At the r2SCAN level, one impact of a neutral 15 eV Ar atom on reconstructed F-terminated a-SiO2 surface (incident along the normal, aimed at a point 0.1 Å from the highest atom, which is F, on a line that passes 0.10 Å from F 0.8 Å above the top and 1.02 Å from Si 0.4 Å below the top, slab at 0 K, at the moment of the greatest force on the projectile) (remark: not checked against measurements; one trajectory, not a mean; a learned potential made the glass) shows a potential energy (relative to the slab at rest and the projectile far away) of 6.39 eV.